First-principles data

* Sc4SiTe3 (I4/mmm), I_Te (site 1 of 2), 1 out of 15: MS1 near-Fermi-level density of states (DOS, window half-width ≈ 0.4 eV) 0.461 states/eV per atom
* rhombohedral vanadium sesquioxide, Li_V, 1 out of 16: HSE06 near-Fermi-level density of states (DOS, window half-width ≈ 0.4 eV) 0.053 states/eV per atom, spin polarization P close to the Fermi level 100 %, total spin moment m_s of the cell 28 Bohr magnetons, maximum local spin moment 1.695 Bohr magnetons
* CaCu4In (F-43m), neutral V_In, periodic cell with 24 atoms: HSE06 near-Fermi-level density of states (DOS, window half-width ≈ 0.4 eV) 0.310 states/eV per atom
* MgNi2Si2 (I4/mmm): optB88-vdW near-Fermi-level density of states (DOS, window half-width ≈ 0.4 eV) 0.479 states/eV per atom
* InAl2N2As (Cm), neutral Al vacancy (site 1 of 4), 36-atom cell: r²SCAN (remark: doubtful: a label or description may not fit the structure that was computed) near-Fermi-level density of states (DOS, window half-width ≈ 0.4 eV) 0.117 states/eV per atom
* Mg3AgZn8 (P3m1): HSEsol near-Fermi-level density of states (DOS, window half-width ≈ 0.4 eV) 0.198 states/eV per atom
* MgZrGa6 (P4/mmm), Cd substituting for Ga (site 2 of 2), 1 in 24: HSE06 near-Fermi-level density of states (DOS, window half-width ≈ 0.4 eV) 0.313 states/eV per atom
* CaHf3N4 (P63/mmc), Na substituting for Ca, 1 in 6: r²SCAN near-Fermi-level density of states (DOS, window half-width ≈ 0.4 eV) 0.216 states/eV per atom